Computed values

Pt2MgLa2 [P4/mbm]; r2SCAN meta-GGA; nearest-neighbour bond length d(La–Pt): 2.96 angstrom; nearest-neighbour bond length d(Mg–Pt): 3.05 angstrom
Cu2Y2Si3 [Cmcm]; r2SCAN meta-GGA; minimum Si–Si interatomic distance: 2.34 angstrom; nearest-neighbour bond length d(Cu–Si): 2.38 angstrom; nearest-neighbour bond length d(Y–Si): 2.94 angstrom
Cu2HgI2Cl2 [P2]; r2SCAN+rVV10; nearest-neighbour bond length d(Cu–Cl): 2.29 angstrom; nearest-neighbour bond length d(Cu–I): 2.60 angstrom; nearest-neighbour bond length d(Hg–I): 2.72 angstrom
Sc2CuAg [P4/mmm]; r2SCAN meta-GGA; nearest-neighbour bond length d(Sc–Ag): 2.89 angstrom; nearest-neighbour bond length d(Sc–Cu): 2.89 angstrom
Ga2PtRh2 [P-3m1]; r2SCAN meta-GGA; nearest-neighbour bond length d(Rh–Ga): 2.46 angstrom; nearest-neighbour bond length d(Pt–Ga): 2.60 angstrom
TiCoMg30O32 [P4/mmm]; r2SCAN+U; nearest-neighbour bond length d(Ti–O): 1.97 angstrom; nearest-neighbour bond length d(Mg–O): 2.02 angstrom; nearest-neighbour bond length d(Co–O): 2.20 angstrom
C6H10CdN4O8S2 [P2_1/c]; r2SCAN+rVV10; nearest-neighbour bond length d(O–H): 0.98 angstrom; nearest-neighbour bond length d(N–H): 1.02 angstrom; nearest-neighbour bond length d(C–H): 1.08 angstrom; nearest-neighbour bond length d(C–N): 1.33 angstrom; minimum C–C interatomic distance: 1.39 angstrom; nearest-neighbour bond length d(O–S): 1.45 angstrom
CuNi2La [R3m]; r2SCAN meta-GGA; minimum Ni–Ni interatomic distance: 2.39 angstrom; nearest-neighbour bond length d(Ni–Cu): 2.42 angstrom; nearest-neighbour bond length d(La–Ni): 2.77 angstrom